Simulation summary

We ran mBEEF on Ni₉Si₂Sb (#123) (remark: doubtful: it includes the strain energy of another functional's geometry) and found that its formation energy is -0.4 eV per atom. We ran r2SCAN+rVV10 on a sheet of Sc2Se3 (R-3m) (1 layer) (remark: doubtful: it includes the strain energy of another functional's geometry) and found that its formation energy is -1.9 eV per atom. When Pd₂Cu₇AlSn₂ (#44) is calculated with DFT (r2SCAN) (remark: doubtful: it includes the strain energy of another functional's geometry), the formation energy is -0.2 eV per atom. We ran DFT (r2SCAN) on Cu₄Sn (#125) and found that its formation energy is 0.1 eV per atom. When Hf₂Ti₂VN₅ (#166) is calculated with AM05, the formation energy is -1.7 eV per atom. When AgZnGaTe₃ (#8) is calculated with PBEsol+D3(BJ) (remark: doubtful: it includes the strain energy of another functional's geometry), the formation energy is -0.2 eV per atom. In experiments on Mg3Bi2 (La2O3 type (D5_2), P-3m1), the formation enthalpy is -155 kJ/mol (298 K). We ran DFT (r2SCAN) on Mg₃Bi₂ (#167) and found that its formation energy is -0.3 eV per atom. We ran mBEEF on BaMgCuAs₂ (#119) (remark: doubtful: it includes the strain energy of another functional's geometry) and found that its formation energy is -0.8 eV per atom. We ran r2SCAN+rVV10 on LaRh₂SbAs (#129) (remark: doubtful: it includes the strain energy of another functional's geometry) and found that its formation energy is -1.0 eV per atom. When Ca₂PtP (#38) is calculated with SevenNet-l3i5 (machine-learned potential), the formation energy is -1.1 eV per atom. When Ti2NbAl3 (P-3m1) is calculated with DFT (PBEsol), the formation energy is -0.3 eV per atom. We ran hybrid DFT (HSE06) on CdZnSi₂As₄ (#82) and found that its formation energy is -0.2 eV per atom. When Ta₁₀Ge₇ (#162) is calculated with optB88-vdW (remark: doubtful: it includes the strain energy of another functional's geometry), the formation energy is -0.2 eV per atom. When TlHfS₂F (#11) is calculated with TM (remark: doubtful: it includes the strain energy of another functional's geometry), the formation energy is -1.8 eV per atom. When Pd3Au3InSb (Pm) is calculated with MACE-MPA-0 (machine-learned potential), the formation energy is -0.3 eV per atom. When Y₆Zn₅Sn (#71) is calculated with hybrid DFT (HSE06), the formation energy is -0.5 eV per atom. When Sr₂Ta₂O₇ (#12) is calculated with SCAN (remark: doubtful: it includes the strain energy of another functional's geometry), the formation energy is -3.3 eV per atom. When CsK₂AsO₄ (#121) is calculated with DFT (r2SCAN), the formation energy is -1.9 eV per atom. When Sr8SiGe3O16 (P1) is calculated with MS0 (remark: doubtful: it includes the strain energy of another functional's geometry), the formation energy is -2.8 eV per atom. We ran DFT (PBEsol) on Fe4Ni5 (I4/mmm) and found that its formation energy is 0.0 eV per atom. When Hf₄ZrS₄Se₆ (#8) is calculated with rVV10, the formation energy is -1.4 eV per atom. When NbS₂H (#160) is calculated with DFT-LDA (remark: doubtful: it includes the strain energy of another functional's geometry), the formation energy is -1.1 eV per atom. We ran DFT (r2SCAN) on AgNbS₃ (#63) and found that its formation energy is -0.8 eV per atom. When PdNiSn (#11) is calculated with DFT-LDA (remark: doubtful: it includes the strain energy of another functional's geometry), the formation energy is -0.4 eV per atom. When Ga₃Al₅As₆Sb₂ (#160) is calculated with PET-MAD-S 1.6 (machine-learned potential), the formation energy is -0.4 eV per atom. We ran MACE-MPA-0 (machine-learned potential) on Cu₃CoSe₄ (#215) and found that its formation energy is -0.2 eV per atom. When MgZrZn₂ (#123) is calculated with DFT (PBEsol), the formation energy is -0.2 eV per atom. When CaZn₄Al₂ (#139) is calculated with r2SCAN+D3(BJ)-ATM, the formation energy is -0.2 eV per atom. We ran BEEF-vdW on Sr₂Ca (#139) (remark: doubtful: it includes the strain energy of another functional's geometry) and found that its formation energy is 0.0 eV per atom. Experimentally, WB (I41/amd) has a formation enthalpy of -63 kJ/mol (α, tetragonal Bg α-MoB-type, 298 K). We ran DFT (r2SCAN) on α-WB (#141) and found that its formation energy is -0.4 eV per atom. We ran DFT (r2SCAN) on Sr₂CaAsPO₈ (#160) and found that its formation energy is -2.8 eV per atom. We ran DFT-LDA on Ga3Al4N3As4 (Imm2) (remark: doubtful: it includes the strain energy of another functional's geometry) and found that its formation energy is -0.4 eV per atom.